Computed values

O interstitial near the amorphous HfO2/amorphous SiO2 interface, in a-SiO2, 0.7 Å from interface 2, bonded to 1 Hf + 1 Si for q = 0 and 2 Hf + 1 Si for q = -2 / hybrid DFT (HSE06) (remark: one site in one model; a metastable level; its depth differs with its charge; this method missed its lab check) / transition level above valence band of amorphous HfO2 (-1/-2): 1.63 eV / transition level below conduction band of amorphous HfO2 (-1/-2): 3.92 eV / transition level above valence band of amorphous SiO2 (-1/-2): 2.11 eV / transition level below conduction band of amorphous SiO2 (-1/-2): 5.37 eV
missing O atom near the interface of amorphous HfO2 with amorphous Al2O3, d = 5.1 Å from interface 2 into a-Al2O3, local coordination 3 × Al / DFT (r2SCAN) (remark: one site in one model; not converged with the cell's size; a lower structure may be missing; the same calculation in HSE06 missed its lab check) / transition level above valence band of amorphous HfO2 (+2/0): 2.68 eV